When a Be_Ga-Mn_Ga pair in gallium nitride (charge -1, spin 2, about Cs symmetry, nucleus: Ga with 4 N at 1.92 to 1.96 Å, 3.23 Å from the atom with the most spin, mean of 2 alike) is calculated with PBEsol on HSE06 geometries, the quadrupole coupling eQVzz/h of ⁶⁹Ga is -4.98 MHz and the net spin on the atom (in its Voronoi cell) is 0.012 electrons.